At the ωB97X-D3(BJ) level, the transition state of the gas-phase ligand exchange NbI5 + BCl3 → NbClI4 + BCl2I (singlet path, step 1 of 2) shows a boron–iodine distance for the bond that the reaction forms of 2.69 angstrom and a B-I Mayer bond order (bond formed by the reaction) of 0.36.